DFT results

TaPd [P4/nmm], As substitutional on Ta, 1 out of 16 by MACE-MPA-0 (machine-learned potential) -> ΔE$_{sub}$ 0.80 eV
ordered Ta$_{2.5}$Nb$_{1.5}$CN [P3m1], vanadium substitutional on Nb (site 1 of 3), 1 out of 12 by r2SCAN+rVV10 -> ΔE$_{sub}$ 0.35 eV
TaSn$_{2}$S$_{4}$Se$_{2}$ [P$\bar{3}$m1], Ga substitutional on Sn, 1 out of 8 by r2SCAN+D3(BJ) -> ΔE$_{sub}$ 0.20 eV
LiMn$_{3}$S$_{4}$F$_{2}$ [P$\bar{3}$m1], Sn substitutional on Mn (next to 3 F and 3 S), 1 out of 9 by HSE (remark: doubtful: it includes the strain energy of another functional's geometry) -> ΔE$_{sub}$ 0.96 eV
Ru$_{2}$B$_{3}$ [P6$_{3}$/mmc], Ga substitutional on B (6-fold site), 1 out of 24 by GGA-PBEsol -> ΔE$_{sub}$ 2.19 eV
NbMoAlC [P6$_{3}$mc], vanadium substitutional on Mo, 1 out of 8 by HSE -> ΔE$_{sub}$ -0.90 eV
L12 TaCo3 [Pm-3m], Zr substituting for Co, 1 in 24 by r2SCAN+rVV10 -> ΔE$_{sub}$ 1.69 eV
Ge$_{2}$Si$_{3}$C$_{3}$ [Pm], N substitutional on C (site 1 of 3), 1 out of 12 by DFT-LDA (remark: doubtful: it includes the strain energy of another functional's geometry) -> ΔE$_{sub}$ -0.41 eV
SrCO$_{3}$ [Imm2], Si substitutional on C, 1 out of 8 by PET-OMat-S (machine-learned potential) -> ΔE$_{sub}$ -1.49 eV
Cd8S5SeTe2 [Pmm2], Cu substituting for Cd (site 1 of 6), 1 in 16 by r²SCAN -> ΔE$_{sub}$ 1.41 eV
Y$_{2}$MnPt$_{3}$Si$_{4}$ [P$\bar{4}$m2], Ni substitutional on Mn, 1 out of 4 by r2SCAN+rVV10 (remark: doubtful: it includes the strain energy of another functional's geometry) -> ΔE$_{sub}$ -3.02 eV
CsCeCuS$_{3}$ [Cmcm], La substitutional on Ce, 1 out of 6 by SevenNet-0+D3(BJ) (machine-learned potential) -> ΔE$_{sub}$ 0.06 eV
Zr$_{6}$BiSb [Pm$\bar{3}$], As substitutional on Bi, 1 out of 4 by r2SCAN+SOC -> ΔE$_{sub}$ -0.97 eV
Ga$_{2}$Te$_{5}$ [I4/m], Ir substitutional on Ga, 1 out of 8 by HSE -> ΔE$_{sub}$ 1.86 eV
Y2NO [R-3m], As substituting for N, 1 in 7 by MS-PBEl (remark: doubtful: it includes the strain energy of another functional's geometry) -> ΔE$_{sub}$ 2.78 eV
Ca$_{3}$PtPd$_{2}$Ni$_{6}$ [C2/m], Au substitutional on Ni, 1 out of 18 by HSE (remark: doubtful: it includes the strain energy of another functional's geometry) -> ΔE$_{sub}$ -0.66 eV
HfTi$_{2}$Cr$_{2}$N$_{5}$ [R3m], Zr substitutional on Ti (site 1 of 2), 1 out of 8 by PET-OMat-S (machine-learned potential) -> ΔE$_{sub}$ 0.22 eV
Ta2SnO6 [C2/c], Fe substituting for Sn, 1 in 4 by r2SCAN+rVV10 -> ΔE$_{sub}$ 1.12 eV
MgHg$_{3}$Zn$_{2}$S$_{6}$ [Cm], As substitutional on S (next to 2 Hg and 2 Zn), 1 out of 18 by GGA-PBEsol (remark: doubtful) -> ΔE$_{sub}$ 1.89 eV
ordered In$_{0.2}$Ga$_{0.2}$Al$_{0.6}$N [Cm], O substitutional on N (next to 2 Al, 1 Ga and 1 In), 1 out of 15 by MACE-MPA-0 (machine-learned potential) -> ΔE$_{sub}$ -2.44 eV
ordered In$_{0.25}$Ga$_{0.75}$Te [P6$_{3}$mc], Zn substitutional on Ga (site 1 of 3), 1 out of 18 by HSE06+D3(BJ) (remark: doubtful: it includes the strain energy of another functional's geometry) -> ΔE$_{sub}$ 0.52 eV
Ag$_{9}$Cu$_{3}$Sn$_{4}$ [Pm], Sb substitutional on Sn (site 4 of 4), 1 out of 8 by WC (remark: doubtful: it includes the strain energy of another functional's geometry) -> ΔE$_{sub}$ 0.26 eV
BeCdSe$_{2}$ [Pmc2$_{1}$], Br substitutional on Se (site 1 of 2), 1 out of 16 by GGA-PBEsol -> ΔE$_{sub}$ 1.51 eV
Ga$_{2}$Al$_{4}$As$_{5}$Sb [R3], Si substitutional on Ga (next to 4 As), 1 out of 8 by DFT-LDA (remark: doubtful: it includes the strain energy of another functional's geometry) -> ΔE$_{sub}$ 1.44 eV
Cu$_{2}$ZnSiS$_{4}$ [Pmn2$_{1}$], Sb substitutional on Cu, 1 out of 8 by SevenNet-0 (machine-learned potential) -> ΔE$_{sub}$ 1.93 eV
HfTiGe [P31m], Ta substitutional on Hf, 1 out of 9 by r²SCAN -> ΔE$_{sub}$ 0.56 eV
HgZn2S3 [R3], Te substituting for S (site 2 of 4), 1 in 24 by r2SCAN+SOC -> ΔE$_{sub}$ 0.82 eV
Al$_{7}$P$_{2}$As$_{5}$ [I$\bar{4}$m2], Be substitutional on Al (site 2 of 4), 1 out of 14 by r²SCAN -> ΔE$_{sub}$ 1.70 eV
Y$_{2}$CI$_{2}$, Hf substitutional on Y in a sheet, 1 out of 14 by HSE (remark: doubtful: it includes the strain energy of another functional's geometry) -> ΔE$_{sub}$ 0.51 eV
wurtzite MgSe [P63mc], Na substituting for Mg, 1 in 18 by rVV10 (remark: doubtful: it includes the strain energy of another functional's geometry) -> ΔE$_{sub}$ 2.11 eV
Ge3Si [R3m], As substituting for Ge (site 4 of 12), 1 in 36 by HSE (remark: doubtful: it includes the strain energy of another functional's geometry) -> ΔE$_{sub}$ 0.78 eV
Zr$_{2}$Sn$_{3}$S$_{10}$ [P$\bar{3}$m1], Bi substitutional on Sn (site 2 of 2), 1 out of 9 by SevenNet-0+D3(BJ) (machine-learned potential) -> ΔE$_{sub}$ 1.04 eV